When V2TiS6 (P-31m, No. 162) is calculated with rev-vdW-DF2, the N(E) within ~0.2 eV of EF is 0.598 states/eV per atom, the spin polarization ratio near the Fermi energy is 14.51 % and the maximum spin magnetic moment on a single atom is 0.513 Bohr magnetons.
We ran MACE-MPA-0 (machine-learned potential) on Al2Zr2Se3S3 (Pm) (remark: without LO-TO splitting) and found that its highest phonon wavenumber at q = 0 (without LO–TO splitting) is 312 cm^-1.